DFT results

1. Na₂AgAs (Cmcm): DFT-PBE bulk modulus 29 GPa
2. LiCuAg₆O₄ (I222): MACE-MPA-0 (machine-learned potential) bulk modulus 76 GPa
3. WGeSi (Cmcm): DFT-PBE bulk modulus 195 GPa
4. ordered Mg₀.₅Zn₀.₅Se (R3m): PBEsol+D3 bulk modulus 59 GPa